Simulation summary

1. Zr–O bond cleavage in Zr(OH)3-OZr(OH)3 (ZrO2 cluster model) by acetic acid in aqueous solution, extra explicit waters: 3, etchant: 1 M, path: new group binds to the metal first: ωB97M-V/SMD//B3LYP-D4 (remark: this method missed its lab check; the metal has fewer neighbors than in many solids, so may react far more easily than its film; the metal may hold too few waters; ωB97M-V's barriers on metals are below measured ones; forms with a further bridge, which can be much lower, were left out) Gibbs energy barrier at 25 °C (largest rise from the reactants or any minimum reached first) 49.9 kJ/mol, log10 of the Eyring rate per bond in s⁻¹ (25 °C, 1 mol/L of etchant) 4.1
2. O-vacancy defect in an a-In-Mg-O film composition of In:Mg = 5:1 (atomic): HISS (remark: a learned potential made the glass; not checked against measurements) standard deviation over sites of the lowest single-hop barrier (charge +2, the vacancy moves) 0.37 eV
3. Ir(cyclo[CCH2CH2CHCHCH2CH2CH])(methylcyclopentadienyl)* → Ir(methylcyclopentadienyl)* + cyclo[CCH2CH2CHCHCH2CH2CH]* on the Ir(111) surface: harmonic transition-state theory on rev-vdW-DF2 (remark: this method missed its lab check on barriers; an adsorbate's ring lies on the surface, and has nearly left its metal; only an estimate, as no saddle converged) log10 of the forward rate constant in s⁻¹ (200 °C) -4.5, log10 of the forward rate constant in s⁻¹ (300 °C) -1.2, log10 of the forward rate constant in s⁻¹ (400 °C) 1.1
4. amorphous gallium-zinc oxide (1:2 Ga:Zn), Zn atom (bonded to 4 O; 3.93 Å from the defect) at an O vacancy with one H 2.4 Å away (charge -1; as H on metal; the missing O was bonded to 1 Ga and 3 Zn; the metals nearest to the vacant site are Zn at 1.6 Å, Ga at 1.8 Å, Zn at 2.0 Å, Zn at 2.5 Å and Zn at 3.5 Å): HSE06 on r2SCAN geometries (remark: such values missed their lab check; a learned potential made the glass; metals trap two of the electrons, and in HSE06 such forms are almost never as stable as charge +1) quadrupole coupling C_Q of ⁶⁷Zn 24.1 MHz